- OH-terminated amorphous SiO2 (4.1 OH nm⁻²), band of the Si-O stretch of OH bonded to Si (mixed with the bend of OH bonded to Si; the highest in wavenumber of 3 such; one mode per cell) at the reacting site after the step O-H* + HfCl4 → O-HfCl3* + HCl, 1.5 nm² cell: DFT-PBEsol (remark: one small patch, and a learned potential made the glass; the product may have lower forms) mean length of the stretching bonds 1.599 Å